Simulation summary

Compound; Symmetry; Theory; V/N [Å³/atom]
cubic perovskite MoBaO3; Pm-3m; r2SCAN meta-GGA; 13.2